optB88-vdW predicts that Zn4NbTi (F-43m, no. 216) has a density of states N(E) averaged over approximately EF ± 0.4 eV of 0.994 states/eV per atom.

r2SCAN+D4 gives a Ca atom occupying a Ba lattice site (Ca_Ba) in AuSrBa2 (P4/mmm, no. 123) (1 in 16) a density of states N(E) averaged over approximately EF ± 0.4 eV of 0.977 states/eV per atom.

r²SCAN predicts that Mo2Ti4Si5 (C2/c, no. 15) has a density of states N(E) averaged over approximately EF ± 0.4 eV of 0.453 states/eV per atom.

GGA-PBEsol predicts that a neutral vacancy on the Ru sublattice (V_Ru) (11-fold site) in Ru6ZrP4 (P-6m2, no. 187) (33-atom cell) has a density of states N(E) averaged over approximately EF ± 0.4 eV of 0.457 states/eV per atom.

HSE12 predicts that a B atom occupying a N lattice site (B_N) (next to 2 Ti and 4 V) in V3Ti3Zr2N4 (Pm, no. 6) (1 in 8) has a density of states N(E) averaged over approximately EF ± 0.4 eV of 0.318 states/eV per atom.

vdW-DF2 gives Hf4Ru7Si6 (Im-3m) a density of states N(E) averaged over approximately EF ± 0.4 eV of 0.648 states/eV per atom.

GGA-PBEsol gives an Al atom occupying a Si lattice site (Al_Si) in RhLa2Si3 (P6/mmm, no. 191) (1 in 12) a density of states N(E) averaged over approximately EF ± 0.4 eV of 0.497 states/eV per atom.

rev-vdW-DF2 gives Ni substituting for Pt (next to 10 Pt and 2 Sc) in ScPt7 (Fm-3m) (1 in 28) a density of states N(E) averaged over approximately EF ± 0.4 eV of 0.984 states/eV per atom.

HSE06+D3(BJ) gives Ti2STe3 (Pm) a density of states N(E) averaged over approximately EF ± 0.4 eV of 0.267 states/eV per atom.

GGA-PBEsol gives a neutral Y vacancy in Y2Rh3Si (R-3m) (24-atom cell) a density of states N(E) averaged over approximately EF ± 0.4 eV of 0.542 states/eV per atom.

HSE06 gives a neutral vacancy on the Ga sublattice (V_Ga) (10-fold site) in Ga4PdRh2Y (R-3m, no. 166) (32-atom cell) a density of states N(E) averaged over approximately EF ± 0.4 eV of 0.334 states/eV per atom.

r²SCAN gives an Y atom occupying a Ca lattice site (Y_Ca) in calcium ruthenium trioxide (P6322, no. 182) (1 in 6) a density of states N(E) averaged over approximately EF ± 0.4 eV of 0.565 states/eV per atom.

optB86b-vdW predicts that a neutral Zr-on-Cu antisite in ZrRhCuSi2 (I-4m2) (25-atom cell) has a density of states N(E) averaged over approximately EF ± 0.4 eV of 0.354 states/eV per atom.

GGA-PBEsol gives a neutral He interstitial (He_i) in InYb (Pm-3m, no. 221) (32-atom cell) (remark: doubtful: the average over energy may be far from the value at the Fermi level itself, and can even change the other way) a density of states N(E) averaged over approximately EF ± 0.4 eV of 4.737 states/eV per atom.

GGA-PBEsol predicts that a Cl atom occupying a S lattice site (Cl_S) (next to 3 Sn) in Sn3ZrS4Se4 (C2/m, no. 12) (1 in 8) has a density of states N(E) averaged over approximately EF ± 0.4 eV of 0.196 states/eV per atom.

r²SCAN predicts that a neutral Rh-on-Hf antisite (Rh_Hf) in Al3RhHf2 (R-3m, no. 166) (24-atom cell) has a density of states N(E) averaged over approximately EF ± 0.4 eV of 0.596 states/eV per atom.

GGA-PBEsol predicts that a H atom occupying a N lattice site (H_N) (site 2 of 4) in NbTi7N8 (R-3m, no. 166) (12.5% H) has a density of states N(E) averaged over approximately EF ± 0.4 eV of 0.381 states/eV per atom.

LDA predicts that AlB2N2P (P3m1, no. 156) (remark: doubtful: the k-mesh, or the interpolation on it, may be too coarse) has a density of states N(E) averaged over approximately EF ± 0.4 eV of 0.068 states/eV per atom.

r2SCAN+SOC predicts that a neutral C self-interstitial (C_i) in Ta3Ti3C4Si2 (P-3m1, no. 164) (48-atom cell) has a density of states N(E) averaged over approximately EF ± 0.4 eV of 0.309 states/eV per atom.

GGA-PBEsol gives an I atom occupying a Se lattice site (I_Se) in copper selenophosphate (P-43m, no. 215) (1 in 16) a density of states N(E) averaged over approximately EF ± 0.4 eV of 0.397 states/eV per atom.

r²SCAN predicts that a neutral vacancy on the Sr sublattice (V_Sr) in MgSr3O (Pm-3m, no. 221) (40-atom cell) has a density of states N(E) averaged over approximately EF ± 0.4 eV of 0.675 states/eV per atom.

HSE06 gives CaMg2LaAg4 (R-3m) a density of states N(E) averaged over approximately EF ± 0.4 eV of 0.481 states/eV per atom.

TM gives Hf substituting for Zr (next to 10 Ge) in Zr4GaGe7 (C2) (1 in 16) a density of states N(E) averaged over approximately EF ± 0.4 eV of 0.237 states/eV per atom.

SOGGA predicts that Au2Cu2Sn3Bi (P3m1) has a density of states N(E) averaged over approximately EF ± 0.4 eV of 0.416 states/eV per atom.

HSE06 predicts that SnCe3La3Mg (P-4m2, no. 115) has a density of states N(E) averaged over approximately EF ± 0.4 eV of 0.806 states/eV per atom, a spin polarization P close to the Fermi level of 0.04 % and a largest single-site spin moment (m_max) of 1.203 μB.

BEEF-vdW gives ordered Ta5Mo0.5W0.5Co4 (I4/mmm, no. 139) a density of states N(E) averaged over approximately EF ± 0.4 eV of 1.145 states/eV per atom.

r2SCAN+SOC predicts that a neutral N interstitial (N_i) in Al2LaSi2 (P-3m1, no. 164) (45-atom cell) has a density of states N(E) averaged over approximately EF ± 0.4 eV of 0.306 states/eV per atom.

OFR2 gives a Sb atom occupying a Nb lattice site (Sb_Nb) (3-fold site) in ordered NbWS3.5Te0.5 (P3m1, no. 156) (25% Sb) a density of states N(E) averaged over approximately EF ± 0.4 eV of 0.381 states/eV per atom.

GGA-PBEsol gives Si8CGe7 (Pmm2, no. 25) a density of states N(E) averaged over approximately EF ± 0.4 eV of 0.093 states/eV per atom.

r²SCAN predicts that a neutral Pt-on-Au antisite (next to 5 Ag, 7 Au and 1 Pt) in PtAu8Ag6 (R-3) (30-atom cell) has a density of states N(E) averaged over approximately EF ± 0.4 eV of 0.274 states/eV per atom.

LDA gives a Fe atom occupying a Ni lattice site (Fe_Ni) in Al3CuNi (P3m1, no. 156) (16.7% Fe) a density of states N(E) averaged over approximately EF ± 0.4 eV of 0.230 states/eV per atom.

LAK gives In substituting for Sn (4-fold site) in LaAg2Sn2 (P4/nmm) (25% In) a density of states N(E) averaged over approximately EF ± 0.4 eV of 0.365 states/eV per atom.